{"compound": "β-trimagnesium diarsenide", "space_group": "P-3m1", "method": "DFT-PBEsol", "remark": "doubtful", "mean electronic relative permittivity": 11.11, "mean lattice thermal conductivity at 300 K [W/(m K)]": 2.242, "lattice thermal conductivity across the c axis at 300 K [W/(m K)]": 2.119, "lattice thermal conductivity along the c axis at 300 K [W/(m K)]": 2.487, "mean lattice thermal conductivity at 300 K with a single isotope of each element [W/(m K)]": 2.253, "long-wavelength refractive index (mean over directions)": 3.333}
{"compound": "antifluorite disodium selenide", "system": "+3% strain along the [001] axis, no transverse cell relaxation", "method": "rSCAN", "energy relative to the unstrained cell [meV/atom]": 3.046, "uniaxial stress, positive in tension [GPa]": 1.494}
{"compound": "RuNbN2", "space_group": "P-3m1", "method": "DFT-PBEsol", "lowest optical phonon at the zone centre (negative if imaginary) [cm⁻¹]": -191.7}
{"compound": "MoTiN", "space_group": "P3m1", "method": "RPBE", "density of states within about 0.2 eV of the Fermi level [states/eV per atom]": 0.434, "mean Fermi velocity [10⁵ m/s]": 4.656}